According to r2SCAN+rVV10 on rev-vdW-DF2 geometries, an ordered monolayer of the phosphonic acid C10H6F17O3P (R-PO(OH)2 → RPO3H* + H*, R = 1H,1H,2H,2H-perfluorodecyl, H* on a surface anion) on bare m-HfO₂(1̄11) surface (areal density 2.29 nm⁻², 1-molecule supercell) (remark: not checked against measurements; protons moved, so the layer isn't quite the equation's product) has a grafting energy per molecule from the vapour onto the ungrafted surface (favourable when negative) of -4.83 eV.
According to r2SCAN+rVV10 on rev-vdW-DF2 geometries, an ordered monolayer of the sulfonic acid C8H18O3S (R-SO3H → RSO3* + ½ H2, R = octyl) on Ru(0001) (clean surface) (areal density 4.54 nm⁻², 2-molecule supercell) (remark: not checked against measurements) has a grafting energy per molecule from the vapour onto the ungrafted surface (favourable when negative) of -2.75 eV and a bare-substrate work function of 5.16 eV.
According to rev-vdW-DF2, an ordered monolayer of the alcohol C12H26O (R-OH → RO* + ½ H2, R = dodecyl) on W(110) (clean surface) (areal density 4.04 nm⁻², 2-molecule supercell) (remark: not checked against measurements) has a grafting energy per molecule from the vapour onto the ungrafted surface (favourable when negative) of -2.49 eV, a SAM formation energy per area vs the unfunctionalized surface and gas-phase precursor (favorable when negative) of -10.1 eV/nm² and a bare-substrate work function of 5.07 eV.
At the optB88-vdW on rev-vdW-DF2 geometries level, an ordered monolayer of the phosphonic acid C18H39O3P (R-PO(OH)2 → RPO3* + H2, R = octadecyl) on Cu(111) (clean surface) (areal density 5.21 nm⁻², 2-molecule supercell) (remark: not checked against measurements; includes a rearrangement of the surface) shows a grafting energy per molecule from the vapour onto the ungrafted surface (favourable when negative) of -2.65 eV.
According to optB88-vdW on rev-vdW-DF2 geometries, an ordered monolayer of the thiol C11H24S (R-SH → RS* + H*, R = undecyl, H* on a surface anion) on bare m-WO₃(001) surface (areal density 3.69 nm⁻², 2-molecule supercell) (remark: not checked against measurements; protons moved, so the layer isn't quite the equation's product) has a grafting energy per molecule from the vapour onto the ungrafted surface (favourable when negative) of -2.24 eV.
According to optB88-vdW on rev-vdW-DF2 geometries, an ordered monolayer of the sulfonic acid C8H18O3S (R-SO3H → RSO3* + H*, R = octyl, H* on a surface anion) on bare (101) surface of anatase TiO₂ (areal density 3.45 nm⁻², 2-molecule supercell) (remark: not checked against measurements) has a grafting energy per molecule from the vapour onto the ungrafted surface (favourable when negative) of -2.77 eV.
At the BEEF-vdW on rev-vdW-DF2 geometries level, an ordered monolayer of the carboxylic acid C13H10O2 (R-COOH → RCOO* + H*, R = biphenyl-4-yl, H* on a surface anion) on bare (0001) surface of α-Al₂O₃ (areal density 3.41 nm⁻², 2-molecule supercell) (remark: not checked against measurements) shows a grafting energy per molecule from the vapour onto the ungrafted surface (favourable when negative) of -2.78 eV.
At the BEEF-vdW on rev-vdW-DF2 geometries level, an ordered monolayer of the phosphonic acid C11H25O3P (R-PO(OH)2 → RPO3H* + ½ H2, R = undecyl) on pristine TiN(100) (areal density 3.2 nm⁻², 2-molecule supercell) (remark: not checked against measurements) shows a grafting energy per molecule from the vapour onto the ungrafted surface (favourable when negative) of -3.31 eV and a bare-substrate work function of 3.14 eV.
At the rev-vdW-DF2 level, an ordered monolayer of the sulfonic acid C4H10O3S (R-SO3H → RSO3* + ½ H2, R = butyl) on Mo(110) (clean surface) (areal density 4.77 nm⁻², 1-molecule supercell) (remark: not checked against measurements) shows a grafting energy per molecule from the vapour onto the ungrafted surface (favourable when negative) of -2.76 eV, a SAM formation energy per area vs the unfunctionalized surface and gas-phase precursor (favorable when negative) of -13.2 eV/nm² and a bare-substrate work function of 4.83 eV.